GaNb4S9 [P3m1, No. 156]; r2SCAN+rVV10; density: 3.34 g/cm³; cohesive energy: 5.12 eV/atom; states at Fermi level: 0.523 per eV per atom
Ge2Ni7Zn6 [R-3m, No. 166]; r2SCAN; density: 8.55 g/cm³; energy above competing phases: 20 meV/atom; cohesive energy: 3.51 eV/atom; states at Fermi level: 0.41 per eV per atom; vs lab value: Ge2Ni7Zn6 (filled Ni2Ti type, Fd-3m): density 8.35 g/cm³ (X-ray density, X-ray diffraction)
Ca4Fe14O25 [P321, No. 150]; r2SCAN+U; density: 4.49 g/cm³; energy above competing phases: 17 meV/atom
Cd8Hg3MoSe4Te8 [Cm, No. 8]; r2SCAN+rVV10; density: 6.29 g/cm³; energy above competing phases: 154 meV/atom; cohesive energy: 2.40 eV/atom